DFT results

Formula & Space group & Functional & Formation energy [eV/atom] \\
\hline
YHfAs2 & R-3m & r²SCAN & -1.47 \\
magnesium tantalate & Pbcn & r²SCAN & -3.14 \\
Pr2Mn3Cu9As7 & P-6 & r²SCAN & -0.47 \\
Pd5InP & P4/mmm & r²SCAN & -0.60 \\
Pb3SnTe4 & Pm-3m & HSEsol & -0.40 \\
thortveitite (scandium disilicate) & - & r2SCAN+rVV10 & -3.49 \\
Ti6CN & P-31c & GGA-PBEsol & -0.75 \\
MnSi31B16P16 & C2 & r²SCAN & -0.18 \\
MgHf3Pt2 & Fd-3m & r²SCAN & -0.76 \\
SrAgSn & Pnma & r²SCAN & -0.55 \\
HfSbTe & Immm & r2SCAN+rVV10 & -0.76 \\
GdMgIn & P-62m & r²SCAN & -0.49 \\
Ti5SiSb2 & I4/mcm & r2SCAN+rVV10 & -0.72 \\
Pr3TaO4Cl6 & P63/m & r2SCAN+rVV10 & -3.09 \\
LaInO & P4/nmm & r2SCAN+rVV10 & -2.30 \\
Nb2PdIn & Pmma & r²SCAN & -0.32 \\